Ga2TiZr2(1 0 1) surface (space group P4/mbm, tetragonal), 8.3 Å slab; PBEsol; average nearest-neighbour interatomic distance: 2.661 angstrom; extent of the slab's atomic coordinates along the surface normal: 7.242 angstrom; closest atom–atom distance: 2.549 angstrom
WP4(0 0 1) surface (space group C2/c, monoclinic), 8.1 Å slab; r²SCAN; vacuum work function: 5.01 eV
Al2Ga2N3P (space group Cmm2, orthorhombic); PBEsol+D3(BJ); calculated bandgap: 0.24 eV
MoTa2HfC3 (space group Cm, monoclinic); r²SCAN; D(E) averaged from about 0.4 eV below to about 0.4 eV above E_F: 0.253 states/eV per atom